DFT results

| crystal | space group | theory | result |
|---|---|---|---|
| AuAgCs6O2 | P-6m2 | DFT (r2SCAN) | relative permittivity εr (electronic contribution, averaged over directions) 4.498; n∞ (orientational average) 2.121 |
| stannite ZnCu2SiTe4 | - | DFT (PBEsol) | ΔHf -0.13 eV atom⁻¹ |
| Ga2In2As3P | C2 | DFT (LDA) | formation energy referenced to the I-42d phases of InGaP2 and InGaAs2 2.654 meV atom⁻¹ |
| SnSr6SiNF | F-43m | DFT (PBEsol) | ΔHf -1.11 eV atom⁻¹ |